| compound | symmetry | case | functional | remark | result |
|---|---|---|---|---|---|
| amorphous In-Ga-Zn-O (In:Ga:Zn = 1:3:2) | - | O atom (bonded to 1 In and 2 Ga; 3.34 Å from the defect) at interstitial H (charge -1; as a hydroxyl; nearest metals Zn at 2.4 Å, In at 2.7 Å, Ga at 2.7 Å, Zn at 2.7 Å and In at 2.8 Å) | LAK on r²SCAN geometries | such values missed their lab check; a learned potential made the glass; metals trap two of the electrons, and in HSE06 such forms are almost never as stable as charge +1; includes a lasting rearrangement of the glass | quadrupole coupling C_Q of ¹⁷O 3.58 MHz |
| Hf(OMe)4 adsorbed on Ru(0001), with a full layer of H in fcc hollows | - | adsorbed without dissociation, 0.99/nm² | vdW-DF2 | not checked against measurements; counts from the monomer, though the vapour can be largely dimers | adsorption energy (negative if bound) -0.62 eV |
| Na3Hg2 | P42/mnm | r2SCAN structure | DFT-r2SCAN | - | ballistic conductance per area (across the (001) plane) 0.357 ×10¹⁵ S/m²; ballistic conductance per area (across the (100) plane) 0.222 ×10¹⁵ S/m²; ballistic conductance per area (across the (110) plane) 0.226 ×10¹⁵ S/m²; ballistic conductance per area (across the (101) plane) 0.325 ×10¹⁵ S/m²; ballistic conductance per area (across the (111) plane) 0.304 ×10¹⁵ S/m² |
| bare (110) face of tungsten | - | reaction Si(OH)(OtBu)3 → Si(OH)(OtBu)2* + OtBu* (Si(OH)(OtBu)3 = tris(tert-butoxy)(hydroxy)silane), cell footprint 1.13 nm², gas pressure set to 10 Pa | transition-state theory on r²SCAN+rVV10 | this method missed its lab check on sticking probabilities; crowded by its periodic images; the adsorbed molecule has a nearly broken bond; with estimated vibrations | Arrhenius activation energy of the reaction from the adsorbed state (250 °C) 0.18 eV; log10 of the prefactor of the reaction from the adsorbed state in s⁻¹ (250 °C) 12.8; log10 of the rate constant of the reaction from the adsorbed state in s⁻¹ (250 °C) 11.1 |
| the aqueous cleavage of the Si-Si bond of SiH2(SiH3)-SiH3 (a cluster model of silicon) by two HF | - | 3 further explicit waters, etchant at 1 mol/L, its parts already together, direct path with no adduct | ωB97M-V/SMD//B3LYP-D4 | this method missed its lab check | Gibbs energy barrier at 25 °C (largest rise from the reactants or any minimum reached first) 121.7 kJ/mol; log10 of the Eyring rate per bond in s⁻¹ (25 °C, 1 mol/L of preassociated etchant) -8.5 |
| a shorted capacitor of polar (Pca21) Hf0.5Zr0.5O2 (001) between Mo(110) electrodes | - | 8 cation planes thick, ordered alloy, bcc Mo strained to fit the film, abrupt single-domain model, polarization counted from cubic fluorite, with Y in place of all the outermost cations and 1/2 O removed for each outermost cation at its top interface, polarized toward the top interface | r²SCAN+rVV10 | not checked against measurements | shift of the top interface's electron barrier from the stoichiometric interface's -0.55 eV |
| amorphous In-Ga-Zn-O (In:Ga:Zn = 4:2:3) | - | In atom (bonded to 6 O; to 5 O without the defect; 2.81 Å from the defect) at interstitial H (charge -1; as a hydroxyl; nearest metals Zn at 2.7 Å, Ga at 2.7 Å, Zn at 2.7 Å, In at 2.8 Å and In at 3.0 Å) | DFT-r2SCAN | not checked against measurements; a learned potential made the glass; metals trap two of the electrons, and in HSE06 such forms are almost never as stable as charge +1; includes a lasting rearrangement of the glass; without the cell's charged background, about 0.2 eV higher per unit of positive charge; with the core hole its sign may differ | initial-state In 1s binding-energy shift (relative to its element's mean in the defect-free film) 0.01 eV; initial-state In 1s binding-energy shift (relative to the same atom without the defect) -0.16 eV |
| amorphous In-Ga oxide (In:Ga = 3:1) | - | O atom (bonded to 2 In and 1 Ga; 3.19 Å from the defect) (the higher in coupling of 2 such) at an O vacancy (charge 0; the missing O was bonded to 3 In and 1 Ga; nearest metals In at 1.9 Å, In at 2.2 Å, In at 2.5 Å, Ga at 3.1 Å and Ga at 3.5 Å) | DFT-r2SCAN | such values missed their lab check; a learned potential made the glass; it may ionize in a larger cell; includes a lasting rearrangement of the glass | quadrupole coupling C_Q of ¹⁷O 5.00 MHz; field-gradient asymmetry η 0.80 |
| gas-phase formation of Hf(CH$_{3}$O)I$_{3}$ and HI from HfI$_{4}$ and CH$_{3}$OH by protonolysis | - | - | ωB97X-D3(BJ) | - | reaction entropy at 298 K and 1 bar 5.0 J/(mol K); zero-point contribution to the reaction enthalpy -12.6 kJ/mol |
| reaction H$_{2}$O* + F* → HF* + OH* on the Mo(110) surface | - | - | harmonic transition-state theory on r²SCAN+rVV10//rev-vdW-DF2 | the same calculation in rev-vdW-DF2 missed its lab check on barriers | log10 of the forward rate constant in s⁻¹ (200 °C, per site at unit coverages) 7.1; log10 of the forward rate constant in s⁻¹ (300 °C, per site at unit coverages) 8.1; log10 of the forward rate constant in s⁻¹ (400 °C, per site at unit coverages) 8.8; log10 of the backward rate constant in s⁻¹ (300 °C, per site at unit coverages) 10.2 |
| H/Si(110) (H-capped everywhere but the reacting site) | - | band of the symmetric Ge-H stretch of GeH3 bonded to Si (one mode per cell) at the reacting site after the step GeH4(g) → GeH3* + H* (at two bonded surface atoms (bare Si and bare Si)), cell area 1.3 nm² | rev-vdW-DF2 | the product may have lower forms | mean length of the stretching bonds 1.545 Å |
| oxygen vacancy with incorporated chlorine near the interface between amorphous SiO$_{2}$ and the amorphous InGaZnO$_{4}$ beneath it | - | z = 1.2 Å into amorphous InGaZnO$_{4}$, with z = 0 at interface 2 | DFT-HSE06 | one site in one model | net spin moment (charge state -1) 0.00 μB; length of the Cl atom's shortest bond, to In (charge state -1) 2.606 Å; intrinsic atomic orbital (IAO) charge of the Cl atom (charge state -1) -0.28 e |